Zn on Al's site near the interface of amorphous Al2O3 on amorphous InGaZnO4, 0.4 Å into the amorphous Al2O3 from interface 2, at a site bonded to 4 O
functional: HISS
remark: one site in one model; shallow levels aren't counted
stable charge with the Fermi level at the VBM of amorphous InGaZnO4: 1 e
stable charge with the Fermi level at the CBM of amorphous InGaZnO4: -1 e

gas-phase adduct of MoO2Br2 with CH3SH preceding protonolysis to MoO2(CH3S)Br and HBr, singlet state
functional: ωB97X-D3(BJ)
Mo-Br distance (bond that the reaction breaks): 2.48 Å
Mo-Br Mayer bond order (bond that the reaction breaks): 0.90
H-S distance (bond that the reaction breaks): 1.34 Å
H-S Mayer bond order (bond that the reaction breaks): 0.94
Mo-S distance (bond that the reaction forms): 2.61 Å
Mo-S Mayer bond order (bond that the reaction forms): 0.55

amorphous In-Ga oxide (In:Ga = 2:1), O atom (bonded to 3 Ga; 2.49 Å from the defect) at an O vacancy holding one H (charge +1; as H on metal; the missing O was bonded to 2 In and 1 Ga; nearest metals Ga at 1.9 Å, In at 2.1 Å, In at 2.4 Å, Ga at 3.0 Å and In at 3.1 Å)
functional: DFT-r2SCAN
remark: not checked against measurements; a learned potential made the glass; without the cell's charged background, about 0.2 eV higher per unit of positive charge; with the core hole its sign may differ
initial-state O 1s binding-energy shift (relative to its element's mean in the defect-free film): 0.55 eV
initial-state O 1s binding-energy shift (relative to the same atom without the defect): 0.10 eV

quartz-type germanium dioxide, Hf_Ge-Hf_Ge complex, charge +1, spin 1/2, about C1 symmetry, nucleus: Ge with 4 O at 1.73 to 1.74 Å, 3.36 Å from the atom with the most spin
functional: DFT-HSE06
remark: a lower, rearranged state exists; the isotropic part lacks core polarization
principal ⁷³Ge hyperfine value (smallest in size): 0.51 MHz
principal ⁷³Ge hyperfine value (middle in size): 0.70 MHz
principal ⁷³Ge hyperfine value (largest in size): 0.73 MHz

Ge(111) with a single hydrogen atom chemisorbed on each first-layer germanium atom, etch step (*Ge)SiH3 + HCl(g) → *GeH + SiH3Cl(g) (HCl breaking the last Si-Ge back bond), periodic slab with a lateral area of 1.25 nm²
functional: transition-state theory on HSE06-D3(BJ)//r2SCAN+rVV10 with a ωB97M-V cluster correction
remark: r2SCAN+rVV10 missed its lab check on barriers
log10 of the rate of crossing the barrier in s⁻¹ (from the gas at 1 Torr, per free site, 25 °C): -21.2
log10 of the rate of crossing the barrier in s⁻¹ (from the gas at 1 Torr, per free site, 250 °C): -11.2
log10 of the rate of crossing the barrier in s⁻¹ (from the gas at 1 Torr, per free site, 600 °C): -5.8
log10 of the rate constant of crossing the barrier in s⁻¹ (from the adsorbed state, 25 °C): -14.8
log10 of the rate constant of crossing the barrier in s⁻¹ (from the adsorbed state, 250 °C): -3.8

clean C54-TiSi2(001), surface Ti atom (bonded to 8 Si, and to C of the adsorbate; level with the adsorbate-free surface's top heavy atom) beside reacted SiMe3F (split into C3H9Si (on Si and Ti) and F (on Ti)), coverage 0.64 × 10¹⁴ cm⁻²
functional: r2SCAN ΔSCF on r2SCAN+rVV10 geometries
remark: its lab check passed, but had no case like this; the thin slab distorts; the surface is metastable, as it has a lower form; other products may be lower
core-level Ti 2p3/2 binding-energy shift (relative to the substrate's own line): 0.56 eV
initial-state part of the Ti 2p3/2 shift (relative to the substrate's own line): 0.97 eV
final-state (screening) part of the Ti 2p3/2 shift (relative to the substrate's own line): -0.41 eV

non-crystalline Ga-Zn oxide of metal composition Ga:Zn = 1:1, Zn atom (with a share of the trapped electrons; neighbours O at 1.95, 2.08 and 2.13 Å; nearest metal Ga at 2.40 Å; 1.39 Å from the defect) at an O vacancy (charge 0; the missing O was bonded to 2 Ga and 1 Zn; nearest metals Zn at 1.4 Å, Ga at 1.7 Å, Ga at 3.0 Å, Ga at 3.1 Å and Ga at 3.4 Å)
functional: DFT-r2SCAN
remark: a learned potential made the glass
gain of s electrons in the atom's sphere (relative to the same atom without the defect): 0.07

five-coordinate site of GaF3(01-12), reaction Ga(OiPr)* + F* + iPrOH(g) → Ga(OiPr)2* + HF(g) at a top Ga atom (originally bonded to 5 F), lateral cell area of 2.01 nm²
functional: RPBE//r2SCAN+rVV10
remark: not checked against measurements; a state may be metastable
reaction energy of the ligand's uptake: 1.41 eV

SiH3N(CH3)2 on PF3-covered, Si-terminated CoSi2(111) (PF3 coverage 1.8 nm⁻²), simulation cell of 1.12 nm² in the surface plane
functional: rev-vdW-DF2
shortest bond from adsorbate N to surface Si: 2.15 Å
C-N bond length within the adsorbate: 1.50 Å
N-Si bond length within the adsorbate: 1.83 Å
longest Si-H bond length within the adsorbate: 1.50 Å

clean NiAl(110) surface, ordered monolayer of the alkyne C20H38 (R-C≡CH → RCC* + ½ H2, R = octadecyl)
functional: optB88-vdW on rev-vdW-DF2 geometries
remark: not checked against measurements; a small difference, which magnifies errors
reaction energy per added molecule (on going from 3.46 to 4.33 per nm², negative if favourable): -3.7 eV

hexagonal GaN (P63mc) in which Sn substitutes for 1.39% of the N (dopant concentration 6.1×10²⁰ cm⁻³), periodically doped with neutral impurities, r2SCAN cell parameters from before doping, excluding SOC
functional: LAK on r2SCAN geometries
remark: not checked against measurements
band velocity relative to the undoped band's (corrected for the array's band folding, valence band, at the level that one hole per dopant would reach): 0.97
spectral weight kept by the unfolded band (valence band, at the level that one hole per dopant would reach): 72 %
share of the band on Sn (valence band, at the level that one hole per dopant would reach): 0.2 %
share of the band on the replaced atom before doping (valence band, at the level that one hole per dopant would reach): 1.1 %

the reaction Al(CH3)* + H* → Al* + CH4* on Al/Cu-terminated η2-CuAl(001) (axes b < c < a)
functional: harmonic transition-state theory on r2SCAN+rVV10//rev-vdW-DF2
remark: the same calculation in rev-vdW-DF2 missed its lab check on barriers; a lower minimum lies just before the saddle
log10 of the forward rate constant in s⁻¹ (200 °C, per site at unit coverages): -0.8
log10 of the forward rate constant in s⁻¹ (300 °C, per site at unit coverages): 1.6
log10 of the forward rate constant in s⁻¹ (400 °C, per site at unit coverages): 3.2

zirconium nitride (Fm-3m, #225), migration of the He interstitial, helium pressure of 1 bar, dilute limit assumed, ignoring compound formation
functional: r2SCAN + harmonic transition-state theory
remark: not checked against measurements
log10 of the permeability in atoms/(m s) (100 °C): -52.9
log10 of the permeability in atoms/(m s) (400 °C): -22.1
log10 of the permeability in atoms/(m s) (800 °C): -7.9

4H-SiC(000-1) surface with each topmost C atom terminated by one H atom, etch step (*Si)CH3 + H(g) → *Si• + CH4(g) (H• breaking the last C-Si back bond, from the C side; once the site has reacted with 2 H2), periodic slab with a lateral area of 0.98 nm²
functional: rev-vdW-DF2//r2SCAN+rVV10
remark: r2SCAN+rVV10 missed its lab check on barriers; a lower path may exist; on the hexagonally stacked one of this polytype's two terraces; semilocal DFT tends to lower or remove radicals' barriers
activation barrier (from the adsorbed state): 0.15 eV
transition-state energy (relative to the separated reactants): 0.05 eV
overall barrier (largest rise from any state to a later one, desorption included): 0.15 eV

In2O3 (amorphous), In atom (bonded to 6 O; 3.96 Å from the defect) at interstitial H (charge +1; as a hydroxyl; nearest metals In at 2.6 Å, In at 2.6 Å, In at 2.6 Å, In at 2.7 Å and In at 2.8 Å)
functional: LAK on r2SCAN geometries
remark: such values missed their lab check, which had only other elements; a learned potential made the glass
quadrupole coupling C_Q of ¹¹⁵In: 180 MHz

monoclinic HfO2 (P21/c), In on Hf's site next to Lu on Hf's site, net spin 1 μB at charge -1 and 0 μB at charge -2, in a metastable form at charge -2
functional: DD-r2SCAN
remark: one charge is never the lowest (negative U); the pair isn't bound at some charges; the host also self-traps holes; from an extrapolated curve; such barriers missed their lab check, and real ones can be far lower
classical capture barrier from the configuration-coordinate curves (hole capture at charge -2): 0.02 eV
Marcus capture barrier (hole capture at charge -2): 0.01 eV